{"compound": "EuNa₅P₄Ta", "space_group": "Cc", "method": "DFT (r2SCAN)", "opposite-spin valence band edge below the VBM [eV]": 1.19, "onset of opposite-spin states above the bottom of the conduction band [eV]": 0.26}
{"compound": "F₆FeGaIn", "space_group": "C2", "method": "r2SCAN+U", "opposite-spin valence band edge below the VBM [eV]": 0.68, "onset of opposite-spin states above the bottom of the conduction band [eV]": 0.12}
{"compound": "CoNd₂O₁₄S₂Te₂", "space_group": "P1̄", "method": "r2SCAN+U", "opposite-spin valence band edge below the VBM [eV]": 0.09, "onset of opposite-spin states above the bottom of the conduction band [eV]": 0.41}
{"compound": "Fe₉O₁₀", "space_group": "P1̄", "method": "r2SCAN+U", "opposite-spin valence band edge below the VBM [eV]": 0.10, "onset of opposite-spin states above the bottom of the conduction band [eV]": 0.99}